DFT results

With GAM, we obtain for monoclinic Hf5Zr3Pt2Cu2 (Cm, #8) (remark: doubtful: it includes the strain energy of another functional's geometry) an energy of mixing ΔE_mix (reference states: Hf4PtCu and Zr4PtCu, both in space group Cmmm) of 1.588 meV per atom.